Compound, Case, Functional, Remark, Result
amorphous InGaZnO4 with 6.9 OH groups/nm², "C atom (in C7H11NZr; bonded to H, 2 C and Zr; one of 5 alike) of the adsorbed product of the step O-H* + O-Zr(C5H5)(NMe2)2* → (O)2Zr(C5H5)(NMe2)* + HNMe2 (earlier: ZrCp(NMe2)3 binds at O-H and loses NMe2 as HNMe2), surface coverage 0.86 nm⁻²", r2SCAN on r2SCAN+rVV10 geometries, "one small patch, and a learned potential made the glass; the surface is metastable, as it has a lower form; the product may have lower forms", "Bader atomic charge q(C) in the electronic ground state -0.15 e; Bader atomic charge q(C) in the core-hole final state, hole charge counted -1.27 e; adsorbate's uptake of Bader electrons in response to core ionisation (overstates the charge transfer) 0.22; range (max − min) of C 1s shifts over like atoms in the initial-state approximation 0.09 eV"
the transition state for diffusion of N into the W(110) surface, "the most weakly bound atom of an adsorbed layer of 10.5 N atoms/nm² (6 per cell), with the others left on the surface, between its most stable site up to 2.15 Å deep and that 2.15 to 4.3 Å deep", rev-vdW-DF2, -, wavenumber ν̃ of the lower of two localised N modes across the path in a static lattice 631 cm-1; higher of the two N vibrational frequencies perpendicular to the path (host atoms fixed) 731 cm-1
the gas-phase oxygen transfer IrCl(CO)2 + N2O → IrOCl(CO)2 + N2, -, PW6B95-D3(BJ)//ωB97X-D3(BJ), the same calculation in ωB97M-V missed its lab check on transition metals' reaction enthalpies; a ground state's spin is unsure; strong spin-orbit coupling is left out, heat of reaction ΔH at 298 K -60.4 kJ/mol
4H-SiC, "B_{Si}-As_{Si}, 4H polytype, charge 0, on the Si site with 4 C at 1.88 to 1.89 Å and the Si site with 4 C at 1.89 to 1.90 Å, atom: B with 4 C at 1.76 to 1.77 Å, part of the defect", PBEsol ΔSCF on r2SCAN geometries, "such values missed their lab check, which had only other elements", B 1s XPS chemical shift vs. B on the Si site (q = -1) 0.45 eV